Calculated properties

| Formula | Space group | System | Theory | Remark | Net spin moment of the cell [μB] | Largest spin moment on one atom [μB] |
|---|---|---|---|---|---|---|
| cubic perovskite BaSnO₃ | - | Y on the Sn site (Y_Sn), 1 of 8 replaced | DFT (PBEsol) | doubtful | 0.268 | 0.022 |
| stannite Cu₂CdSnSe₄ | I4̄2m | Fe on the Sn site (Fe_Sn), 1 of 4 replaced | r2SCAN+rVV10 | - | 4 | 3.569 |